Calculated properties

Formula & Symmetry & System & lab value & Functional & Remark & Result \\
\hline
ZnNi7Co5Si12 & Pmm2 & - & - & r2SCAN & - & formation enthalpy -0.3 eV atom⁻¹ \\
Nb4Ag3S8 & P63mc & - & - & r2SCAN & - & G 36 GPa; Young's modulus 95 GPa \\
Sr3GeO4(O2) & Cmc21 & - & - & r2SCAN+rVV10 & - & average volume per atom 15 Å^3/atom \\
chalcopyrite GaInSb2 & - & (1 1 0) surface & - & r2SCAN+rVV10 & - & surface energy γ 0.6 J m-2 \\
BeCu2SiTe4 & Pc & - & - & HSE06 & - & net magnetization 0.0 μB per atom \\
Hg5Zn3S8 & I-4m2 & - & - & HSE06 & - & theoretical minimum vertical gap between the valence and conduction bands 1.24 eV \\
CaLi2GeO4 & I-42m & (0 0 1) surface & - & r2SCAN & - & surface energy γ 0.9 J m-2 \\
TiAg2S3 & P3 & - & - & r2SCAN+rVV10 & - & formation enthalpy -0.8 eV atom⁻¹ \\
LaReO7C & P21 & (1 0 -1) surface & - & r2SCAN+rVV10 & - & surface energy γ 0.5 J m-2 \\
PbMg2Zn7SnTeO16 & C2221 & Li on Zn's site & - & r2SCAN, against HSE06's band edges & - & E_A − E_V 1.10 eV; deepest defect level measured from the nearest band edge 1.10 eV \\
WC-type TaC & - & - & - & r2SCAN & - & largest atomic magnetic moment 0.26 μ_B; saturation magnetic polarisation J_s 0.33 T; abs((N_↑ − N_↓)/(N_↑ + N_↓)) at E_F 10 % \\
MoNb2BaO6 & Cmcm & - & - & G0W0 with spin-orbit coupling & - & theoretical energy band gap 2.0 eV \\
Fe2Co3Ga & P-3m1 & (11-20) surface & - & r2SCAN & - & surface energy γ 2.4 J m-2 \\
Ti4K2O9 & P-3c1 & - & - & r2SCAN & - & G 39 GPa; Young's modulus 102 GPa \\
Zn5Rb22As10O & P-1 & - & - & r2SCAN+rVV10 & - & average volume per atom 39 Å^3/atom \\
AlZr2N & Pmmn & neutral vacancy on the N sublattice, N-rich & - & r2SCAN & - & formation enthalpy 3.4 eV \\
Ga2Tl2Se3S & Aea2 & - & - & r2SCAN & - & average volume per atom 27 Å^3/atom \\
Nd4TeSe5 & P21/m & - & - & r2SCAN+rVV10 & - & G 34 GPa; Young's modulus 87 GPa \\
SrAg7FeV7F48 & Cm & - & - & r2SCANh & the magnetic order is undecided & largest atomic magnetic moment 3.97 μ_B; saturation magnetic polarisation J_s 0.05 T \\
Al3BeLiSi33C36 & Cm & - & - & r2SCAN & - & theoretical energy band gap 2.4 eV \\
Bi4TlCs11O12 & R3 & - & - & HSE06 & - & average volume per atom 29 Å^3/atom \\
AcCsO2 & P4/nmm & - & - & r2SCAN+rVV10 & - & net magnetization 0.0 μB per atom \\
Nb4CoTe4 & I4/m & (1 1 0) surface, slab: large & - & RPBE & relaxed again into space group C2/m, with a volume 15% larger than its try's & RPBE adsorption energy of H 0.30 eV; ΔE_OH* (RPBE) -0.57 eV; DFT-RPBE adsorption energy of atomic hydrogen minus that of OH 0.88 eV \\
TiPbO3 & R-3 & - & TiPbO3 (P4mm): Young's modulus = 81 GPa (298 K) & r2SCAN+U+rVV10 & - & G 31 GPa; Young's modulus 76 GPa \\